Computed values

We ran r²SCAN on In2Ga2SeTe3 (space group Fmm2) (-3% biaxial strain in the (100) plane) and found that its largest In–ligand distance in the first coordination shell is 2.828 Å and its out-of-plane strain normal to (100) is 1.127 %.